ordered In₀.₆Al₀.₄P (space group #44)
functional: PBEsol
polycrystalline longitudinal sound velocity: 5.599 km s⁻¹
transverse wave speed cT in a polycrystalline solid: 3.061 km s⁻¹
Debye temperature from elastic constants: 356.1 K

zinc-blende InN
functional: PBEsol
polycrystalline longitudinal sound velocity: 5.459 km s⁻¹
transverse wave speed cT in a polycrystalline solid: 2.769 km s⁻¹
Debye temperature from elastic constants: 370.4 K
measured: InN (wurtzite, P63mc): Debye temperature 660 K (calorimetric, calorimetry)